{"compound": "Sc8Se", "space_group": "P-62m", "method": "r²SCAN", "⟨ε_2^inter⟩ (800–2500 nm)": 20}
{"compound": "OsTiP", "space_group": "#189", "method": "r²SCAN", "⟨ε_2^inter⟩ (800–2500 nm)": 32}